DFT results

Crystal  Space group  Case  Functional  Remark  Result  lab value
VMnC  P4/mmm, #123  (110) facet  r²SCAN  -  work function 4.32 eV  -
Pt2MnAl  I4/mmm, #139  -  r²SCAN  -  magnetic moment 1.09 μB per atom  -
cubic boron monophosphide  -  -  r2SCAN+rVV10  -  bulk modulus 171 GPa  bulk modulus 169 GPa
CaSb  P-62m, #189  spin polarization neglected  r²SCAN  -  density 4.12 g/cm³; cohesive energy 3.41 eV/atom; states at Fermi level 0.176 per eV per atom  -
Zn2Nb2Te5  P6_3/mmc, #194  -  r2SCAN+rVV10  -  largest atomic moment 1.05 μB; magnetisation 0.00 T; size of the spin polarisation at Fermi level 0.00 %; lead of parallel spins over the best other order -67 meV per magnetic atom  -
Fe2Nb4O13  C2/m, #12  -  r²SCAN  -  density 4.58 g/cm³; cohesive energy 6.36 eV/atom  -
NiCr3O6  C2/m, #12  -  r2SCAN+U  -  calculated band gap 0.00 eV  -
Sr2GeO3  P1, #1  -  r²SCAN  -  volume 17.4 Å³ per atom  -
Ni6FeO7  P6_3/mmc, #194  -  r2SCAN+U  -  formation energy -1.24 eV per atom  -
Cu2Sb-type manganese aluminum germanide  P4/nmm, #129  (111) facet  GGA-PBEsol  -  surface energy 1.37 J/m²  -
Li6ScMg6AlP8  F-43m, #216  -  r2SCANh  -  magnetic moment 0.00 μB per atom  -
NdNi2SbO6  P212121  -  r2SCAN+U+rVV10  4f moments left out  largest atomic moment 1.70 μB; magnetisation 0.00 T; lead of parallel spins over the best other order -5 meV per magnetic atom  -
La3MoO6  P-1, #2  -  r²SCAN  -  calculated least direct gap 1.43 eV  -
Ca6ZrSi4  P-43m, #215  -  r²SCAN  -  shear modulus 15 GPa; Young's modulus 40 GPa  -
Tl4TiO4  P-1, #2  -  r²SCAN  -  magnetic moment 0.00 μB per atom  -
rocksalt calcium monotelluride  Fm-3m, #225  -  diffusion Monte Carlo on cohesion (with LDA's fixed nodes, against r2SCAN)  -  correction by diffusion Monte Carlo to the cohesive energy -0.05 eV per atom  -
Ba3Fe2Sc2P2O5  I4/mmm  -  r²SCAN  -  calculated band gap 0.44 eV  -
TiFeAl  P-3m1, #164  -  r²SCAN  -  calculated band gap 0.00 eV  -
PbHg2F6  Immm, #71  -  r²SCAN  -  volume 15.1 Å³ per atom  -
AgBiF4  I4_1/amd, #141  -  HSE  -  calculated least direct gap 4.87 eV; calculated band gap with spin-orbit coupling 4.14 eV  -
NbO(SeO3)F  P2_1/c, #14  -  r2SCAN+rVV10  -  formation energy -2.10 eV per atom  -
Y3CuAs2O2  P2_1/m, #11  -  r2SCAN+rVV10  -  calculated band gap 0.00 eV  -
Ni2SnO5  P-3m1  -  r2SCAN+U+rVV10  the magnetic order is undecided  largest atomic moment 1.32 μB; magnetisation 0.26 T; size of the spin polarisation at Fermi level 100 %; lead of parallel spins over the best other order 1 meV per magnetic atom  -
MnFe2  I4/mmm, #139  (110) facet  r²SCAN  -  work function 4.57 eV  -
In3AsS3  Cm, #8  -  r2SCAN+rVV10  -  volume 26.2 Å³ per atom  -
Mo3BN5  P1, #1  -  r²SCAN  -  volume 11.7 Å³ per atom  -
LiZn2ScS4  P3m1, #156  -  r2SCAN+rVV10  -  formation energy -1.49 eV per atom  -
SrCa3Mg2Ir2O12  Pn-3, #201  -  HSE  -  calculated least direct gap 1.52 eV  -
Cu2ZnNiO5  Cmmm, #65  -  r2SCAN+U  -  density 4.77 g/cm³; energy above competing phases 241 meV/atom; states at Fermi level 0.29 per eV per atom  -
SrInAlO4  I4mm, #107  -  r²SCAN  -  density 5.91 g/cm³; energy above competing phases 222 meV/atom; cohesive energy 5.30 eV/atom  -
Be3Bi2P4  P21/m  -  r2SCAN+rVV10  -  density 5.50 g/cm³; energy above competing phases 81 meV/atom; cohesive energy 3.65 eV/atom; states at Fermi level 0.15 per eV per atom  -
ZrMoN2  Pnma, #62  -  r²SCAN  -  magnetic moment 0.00 μB per atom  -